First-principles data

amorphous InGaZnO4 (a-InGaZnO4), O atom (bonded to 1 In and 2 Ga; 3.48 Å from the defect) at interstitial H (charge -1; as a hydroxyl; nearest metals Ga at 2.5 Å, Ga at 2.7 Å, In at 2.8 Å, Ga at 3.2 Å and Zn at 3.2 Å) by r2SCAN (remark: such values missed their lab check; a learned potential made the glass; it may ionize in a larger cell; metals trap two of the electrons, and in HSE06 such forms are almost never as stable as charge +1; includes a lasting rearrangement of the glass) → ¹⁷O quadrupolar coupling constant C_Q 5.03 MHz, asymmetry η_Q of the quadrupole coupling tensor 0.49